Simulation summary

DD-PBE0 gives O_i in a-InGaZnO4 (site where the defect of charge 0 relaxes into a peroxide species, one O with Ga and In neighbors at 1.84 and 2.18 Å, its partner with Zn neighbors at 1.98 and 2.02 Å) (remark: a learned potential made the glass; not checked against measurements, and a related check on crystals missed; a single hole may be bound too weakly; one site in one model) an E_c − ε(-/0) of 1.04 eV, an E_c − ε(2-/-) of 1.75 eV, an ε(-/0) − E_v of 2.56 eV and an ε(2-/-) − E_v of 1.85 eV.